{"formula": "Pd", "sg": "Fm-3m", "case": "(111) surface, 9.1 Å film", "xc": "revPBE", "density of states within about 0.2 eV of the Fermi level [states/eV per atom]": 2.329}